Calculated properties

According to LDA, Mn<sub>2</sub>NiPt [Pmmm] (under biaxial strain of +1% in the (001) plane) (remark: doubtful) has a lowest optical phonon frequency at Γ (imaginary shown as negative) of 115.6 cm⁻¹. According to PBEsol, N<sub>3</sub>NbTa<sub>2</sub> [P-62c] has a calculated band gap of 0.00 eV. At the GFN1-xTB (tight binding) level, AlGa<sub>5</sub>P<sub>6</sub> [P3m1] (under biaxial strain of -1% in the (0001) plane) shows a strain energy per atom of 2.253 meV/atom and an average of the two in-plane principal stresses (tension taken as positive) of -1.635 GPa. According to HSE03, a sheet of InGaSe2 (remark: doubtful) has a valence band maximum below the vacuum level of 6.24 eV. According to PBEsol, Na3Ag2 [P4/mmm] (at 1 GPa) has a relative change in volume ΔV/V<sub>0</sub> of -5.111 %. At the PBE level, monoclinic GeBiSbTe4 [P2, no. 3] (+1.2% biaxial strain in the (001) plane) shows a unit-cell parameter a of 7.498 Å, a lattice constant b of 9.274 Å, a lattice parameter c of 7.347 Å, a density of 6.307 g/cm^3, an avg. NN distance r<sub>NN</sub> of 2.882 Å and a shortest center-to-vertex distance in the Bi coordination polyhedron of 2.966 Å. According to PET-OMAD-S+D3(BJ) (machine-learned potential), Hf<sub>2</sub>S<sub>10</sub>SnZr<sub>2</sub> [P-3m1] (under biaxial strain of +1.5% in the (0001) plane) has an atomic volume of 20.9 Å3/atom. At the PET-MAD-S 1.6 (machine-learned potential) level, HgZrNSb [P3m1] (remark: doubtful: it relaxed to a cell whose proportions differ from the given one's by over 8%) shows a lowest optical phonon frequency at Γ (imaginary shown as negative) of 32.85 cm⁻¹. At the r2SCAN level, Ba<sub>4</sub>Hf<sub>3</sub>S<sub>12</sub>Zr [P-1] (-2% uniaxial deformation along [001]) shows a unit-cell parameter a of 7.073 Å, a lattice constant b of 7.079 Å, a lattice parameter c of 9.766 Å, a density of 5.300 g/cm^3, an avg. NN distance r<sub>NN</sub> of 2.633 Å and a shortest center-to-vertex distance in the Ba coordination polyhedron of 3.133 Å. At the LDA level, In4Al2N4AsP [Cm] (+1% uniaxial strain along [010]) shows a strain energy per atom of 0.709 meV/atom and a σ<sub>uniaxial</sub> (tensile > 0) of 1.241 GPa. According to LDA (VWN), VO2F [P4/mmm] (on the lattice of NbO2F) has a D(E) averaged from about 0.2 eV below to about 0.2 eV above E<sub>F</sub> of 0.392 states/eV per atom, a mean carrier speed at the Fermi energy of 2.635 10⁵ m/s and a largest single-site spin moment (m<sub>max</sub>) of 0.000 Bohr magnetons. According to PW91, Si<sub>2</sub>N<sub>2</sub>O (disilicon dinitride oxide) [Cmc2<sub>1</sub>] (remark: doubtful: it includes the strain energy of another functional's geometry) has an E<sub>f</sub> of -1.69 eV atom⁻¹. In experiments on Si2N2O (Cmc21), the formation enthalpy is -925 kJ/mol (sinoite, 298.15 K).